Computed values

Crystal	Case	Method	Remark	Quadrupole coupling C_Q of ²H [MHz]	Field-gradient asymmetry η
a-InGaZnO4 model prepared by cooling at 270 K/ps	H atom (neighbours Zn at 1.60 Å (which has 3 O), Zn at 1.76 Å (3 O); nearest O at 2.64 and 2.67 Å) at an O vacancy holding one H (charge -1; as H on metal; the missing O was bonded to 1 In, 1 Ga and 2 Zn; nearest metals Zn at 1.8 Å, In at 2.0 Å, Ga at 2.2 Å, Zn at 2.3 Å and In at 3.4 Å)	LAK on r²SCAN geometries	such values missed their lab check, which had only other elements; a learned potential made the glass; it may ionize in a larger cell; metals trap two of the electrons, and in HSE06 such forms are almost never as stable as charge +1; includes a lasting rearrangement of the glass	0.050	0.80